DFT results

We ran DFT-r2SCAN on a two-dimensional crystal of V₂S (No. 129) (number of layers: 1) and found that its work function is 4.3 eV.
We ran BEEF-vdW on Y₆AuAg₅ (001) (No. 10) (7.6 Å thick layer) and found that its work function is 3.5 eV.